Computed values

When an O vacancy in the interfacial region of orthorhombic HfO2(100) on amorphous SiO2 (5.8 Å deep on the o-HfO2 side of interface 1, site bound to 3 Hf) is calculated with HISS (remark: one site in one model; the same calculation in HSE06 missed its lab check), the ε(+2/+1) − E_VBM (orthorhombic HfO2) is 4.28 eV, the ε(+1/0) − E_VBM (orthorhombic HfO2) is 4.77 eV, the ε(0/-1) − E_VBM (orthorhombic HfO2) is 6.09 eV and the ε(-1/-2) − E_VBM (orthorhombic HfO2) is 6.12 eV.